DFT results

Formula	Space group	Case	Theory	Result
SrNiCoSn2	P4/nmm	-0.5% biaxial strain in the (001) plane	CHGNet 0.3.0 (machine-learned potential)	atomic volume 20.8 Å³ per atom
La2AgAuO4	P-1	under uniaxial strain of +2% in the [010] direction, other dimensions fixed	PBEsol+D3(BJ)	electron effective mass m* 0.66 mₑ